Computed values

Formula; Space group; System; Functional; Remark; Result
SnSi7; P-43m; -0.5% biaxial strain in the (001) plane; AM05; -; "strain-induced change in total energy 0.529 meV per atom; half-trace of the in-plane stress tensor (compression negative) -0.742 GPa"
YLa3O6; R-3; -2% biaxial strain in the (0001) plane; PBE; -; "strain-induced change in total energy 7.070 meV per atom; half-trace of the in-plane stress tensor (compression negative) -3.126 GPa"
RuCoNiSi6; P3m1; +1.5% biaxial strain in the (0001) plane; LDA; doubtful; "strain-induced change in total energy 5.587 meV per atom; half-trace of the in-plane stress tensor (compression negative) 4.689 GPa"
NiNaKF4; I4mm; +2% uniaxial strain along [110], other dimensions held; PET-OMat-S+D3(BJ) (machine-learned potential); -; "strain-induced change in total energy 1.572 meV per atom; axial stress under uniaxial loading (tensile positive) 1.724 GPa"
MoCaO3; Cmcm; -4.5% biaxial strain in the (001) plane; PET-OMat-S (machine-learned potential); doubtful: it relaxed to a cell whose proportions differ from the given one's by over 8%; "strain-induced change in total energy 46.05 meV per atom; half-trace of the in-plane stress tensor (compression negative) -14.10 GPa"
BiMnO3; R3m; -3% biaxial strain in the (11-20) plane, other dimensions held; PET-OMat-S (machine-learned potential); -; "strain-induced change in total energy 16.19 meV per atom; half-trace of the in-plane stress tensor (compression negative) -7.000 GPa"
CoRu; P3m1; +0.8% uniaxial strain along [0001]; MACE-MPA-0 (machine-learned potential); -; "strain-induced change in total energy 0.946 meV per atom; axial stress under uniaxial loading (tensile positive) 3.010 GPa"
ZrLi2TeO6; R3; -1.6% biaxial strain in the (0001) plane; LDA+SOC; -; "strain-induced change in total energy 3.925 meV per atom; half-trace of the in-plane stress tensor (compression negative) -3.894 GPa"
Pb2SeTe; R-3m; +1% biaxial strain in the (0001) plane; GFN1-xTB (tight binding); -; "strain-induced change in total energy 1.387 meV per atom; half-trace of the in-plane stress tensor (compression negative) 0.818 GPa"
WN; P6_3/mmc; -1.5% biaxial strain in the (0001) plane; PET-OMat-S (machine-learned potential); -; "strain-induced change in total energy 11.51 meV per atom; half-trace of the in-plane stress tensor (compression negative) -12.19 GPa"
TiO2; Fd-3m; -1.2% biaxial strain in the (001) plane; PBEsol; -; "strain-induced change in total energy 1.446 meV per atom; half-trace of the in-plane stress tensor (compression negative) -0.741 GPa"
In8Te3Se3S2; P3m1; +2.4% uniaxial strain along [1-100]; optB88-vdW; -; "strain-induced change in total energy 2.690 meV per atom; axial stress under uniaxial loading (tensile positive) 1.086 GPa"
SiGe7; Pmm2; +1% biaxial strain in the (001) plane; LDA; -; "strain-induced change in total energy 2.256 meV per atom; half-trace of the in-plane stress tensor (compression negative) 1.672 GPa"
Ga2AsSb; Pmc2_1; +2% uniaxial strain along [100]; SevenNet-0+D3(BJ) (machine-learned potential); -; "strain-induced change in total energy 1.609 meV per atom; axial stress under uniaxial loading (tensile positive) 0.993 GPa"
HfTaSi2O8; C2/m; -2.25% biaxial strain in the (100) plane; r2SCAN+D3(BJ); -; "strain-induced change in total energy 15.34 meV per atom; half-trace of the in-plane stress tensor (compression negative) -9.103 GPa"
CdIn2O4; Imma; -0.75% biaxial strain in the (001) plane; MACE-MPA-0 (machine-learned potential); -; "strain-induced change in total energy 0.675 meV per atom; half-trace of the in-plane stress tensor (compression negative) -1.012 GPa"
ZrS2; -; sheet, -1.5% biaxial strain in its plane; PBEsol; -; "strain-induced change in total energy 5.410 meV per atom; avg. in-plane σ2D (tension > 0) -1.502 N/m"
BiSbTe3; -; ultrathin sheet, +2.4% biaxial strain in its plane; MACE-MPA-0 (machine-learned potential); -; "strain-induced change in total energy 7.422 meV per atom; avg. in-plane σ2D (tension > 0) 1.420 N/m"
As2Se3; -; ultrathin sheet, -0.8% uniaxial strain along a shortest lattice vector; PET-MAD-S 1.6 (machine-learned potential); doubtful: it relaxed to a cell whose proportions differ from the given one's by over 8%; "strain-induced change in total energy 0.077 meV per atom; 2D uniaxial stress σ (positive in tension) -0.056 N/m"
rutile HfO2; P42/mnm; +2.4% biaxial strain in the (001) plane; LDA; -; "strain-induced change in total energy 16.64 meV per atom; half-trace of the in-plane stress tensor (compression negative) 9.054 GPa"
Ge3Si3N8; P-6; -1% uniaxial strain along [0001]; PBE; -; "strain-induced change in total energy 1.698 meV per atom; axial stress under uniaxial loading (tensile positive) -4.243 GPa"
B3 ZnO; -; -1.5% biaxial strain in the (111) plane, other dimensions held; PET-OMat-S (machine-learned potential); -; "strain-induced change in total energy 5.297 meV per atom; half-trace of the in-plane stress tensor (compression negative) -4.712 GPa"
θ-Al2O3; C2/m; +2% biaxial strain in the (001) plane; PET-MAD-S 1.6 (machine-learned potential); -; "strain-induced change in total energy 9.405 meV per atom; half-trace of the in-plane stress tensor (compression negative) 7.922 GPa"
TiAg2BaSe4; I222; -2% biaxial strain in the (001) plane; PBEsol; -; "strain-induced change in total energy 4.333 meV per atom; half-trace of the in-plane stress tensor (compression negative) -1.272 GPa"